DyOs2 in P63/mmc; r²SCAN; (ρλ)_max (worst transport axis): 12.4 ×10⁻¹⁶ Ω m²